Computed values

1. AlCuNi (space group I4mm): DFT-PBEsol DOS within ~0.2 eV of E$_F$ 0.447 states/eV per atom, elastic stiffness coefficient c$_{11}$ 179.6 GPa, elastic stiffness coefficient c$_{12}$ 180.6 GPa, elastic stiffness coefficient c$_{13}$ 153.9 GPa, elastic stiffness coefficient c$_{33}$ 215.2 GPa, elastic stiffness coefficient c$_{44}$ 121.0 GPa
2. Al$_2$Y (space group I4$_1$/amd): DFT-PBE volume 20.3 Å3/atom
3. MoTaC$_2$ (space group P-6m2), (11-20) surface plane, 7.4 Å film: DFT-PBEsol work function Φ 4.22 eV
4. In2AlP3 (space group P3m1), Te substituting for P (next to 4 In), 1 in 12: DFT-PBE calculated maximum bandgap in the neighbourhood of the Fermi energy 0.854 eV, calculated highest occupied to lowest unoccupied eigenvalue gap 0.000 eV
5. Sb4S3Se3 (space group Pm), neutral Se vacancy (site 2 of 6), 40-atom cell: PBE+D3(BJ) mean radial shift ⟨Δr⟩ of the defect's first neighbours (negative if inward) -0.119 Å, displacement d$_{max}$ of the most displaced host atom 0.368 Å
6. AlGaInLuO$_6$ (space group Cm): DFT (r2SCAN) (remark: doubtful: it includes the strain energy of another functional's geometry) ΔE$_{mix}$ vs. Cm In$_2$GaAlO$_6$ and Cm Lu$_2$GaAlO$_6$ -2.954 meV per atom
7. SnSiO$_4$ (space group Cmmm), N dopant on an O site (3-fold site), 1 in 16: DFT-PBEsol cell spin magnetic moment 1 μ_B, highest spin magnetic moment among all atomic sites 0.502 μ_B
8. AlGaN$_2$ (space group P4/mmm): SevenNet-0+D3(BJ) (machine-learned potential) volume 8.8 Å3/atom
9. VSe (space group P63/mmc), (11-20) surface, 5.5 Å film: r2SCAN+rVV10 (remark: not the ground state) work function Φ 4.42 eV
10. Zr$_4$CN$_3$ (space group P4/mmm), neutral vacancy on the Zr sublattice (site 2 of 3), under +2.4% of biaxial strain in the (001) plane, 32-atom cell, from the pure elements: DFT-PBE (remark: doubtful: it includes the strain energy of another functional's geometry) formation energy 4.72 eV
11. SrLi$_4$Se$_2$I$_2$ (space group P4/mmm), neutral vacancy on the Li sublattice, 36-atom cell, from the pure elements: DFT-PBEsol formation energy 2.83 eV
12. ZnSnN2 (space group P3m1), (11-20) surface, 6.8 Å film: DFT-PBEsol calculated minimum vertical band gap 0.204 eV
13. SnTiS$_4$ (space group P2/m), two-dimensional (2D) nanosheet, 1 layer: PBE+D3(BJ) ionisation energy 6.31 eV
14. Nb$_2$Hf$_2$ZrN$_5$ (space group Imm2): PET-MAD-S 1.6 (machine-learned potential) formation energy per atom -1.63 eV atom⁻¹
15. alumotantite (TaAlO$_4$), neutral vacancy on the Al sublattice, 48-atom cell, from the pure elements: MACE-MPA-0+D3(BJ) (machine-learned potential) formation energy 12.21 eV
16. hcp Pd (space group P6$_3$/mmc), neutral B at an interstitial site, 36-atom cell: DFT-PBEsol displacement d$_{max}$ of the most displaced host atom 0.090 Å